Within MS2, CaMgGa3 (space group I-4m2) is found to have a N(E) within ~0.2 eV of E_F of 0.237 states/eV per atom.

Within OFR2, ZrAuIn2 (space group P4/mmm) is found to have an enthalpy of formation of -0.4 eV/atom.

Within r²SCAN, TiMoGeC3 (space group P3m1) ((0001)-plane biaxial strain: +0.8%) is found to have a unit cell dimension a of 3.372 Å, a unit cell dimension c of 15.55 Å, a density ρ of 5.477 g/cm³, a nearest-neighbor distance averaged over all atoms of 2.013 Å, a shortest Ge–neighbor distance in the first coordination shell of 1.986 Å and a first-shell Ge bond distance (max.) of 2.090 Å.

CaGeF6 (space group Fm-3m) was studied in LDA, where its ν (Hill average) equals 0.339.

Within HSE06, CsMgAgTe2 (space group I-4m2) is found to have a calculated band gap of 2.5 eV.

Within HISS, As2Se3 (space group C2/m) (uniaxial strain ∥ [100]: +1.5%) is found to have a calculated band gap of 1.3 eV. Measurements on unstrained As2Se3 (amorphous) find an optical gap of 1.76 eV (300 K, liquid quenched).

Within HSE06+D3(BJ), HfZrPtSe6 (space group P3m1) (shear strain of +1.12% between the [11-20] and [1-100] directions) (remark: doubtful: the gap is so narrow that the bands may be crossed or inverted) is found to have a calculated band gap of 0.1 eV.

GeSi4C5 (space group I-4) was studied in LDA (remark: doubtful: it includes the strain energy of another functional's geometry), where its enthalpy of formation equals -0.1 eV/atom.

Within N12-SX, HgZnSe2 (space group P-4m2) (external pressure of 6 GPa) is found to have a calculated band gap of 1.1 eV.

Ge2AlTaO6 (space group Pmm2) was studied in HISS, where its electron effective mass equals 0.40 m_0.

In2AlGaP3As (space group Cm) (+1% biaxial strain parallel to (010), zero out-of-plane strain) was studied in r²SCAN, where its nearest-neighbor distance averaged over all atoms equals 2.457 Å, its shortest Al–neighbor distance in the first coordination shell equals 2.409 Å and its first-shell Al bond distance (max.) equals 2.477 Å.

Within PBEsol, RbBiCl3F (space group Cm) is found to have an enthalpy of formation of -1.7 eV/atom.